DFT results

Ti on Si's site next to interstitial H in 4H-SiC (P63mc) (4H polytype, charge +1, Cs symmetry) was studied in RPBE at r²SCAN's lattice, where its d(H–C) at the defect equals 1.094 angstrom.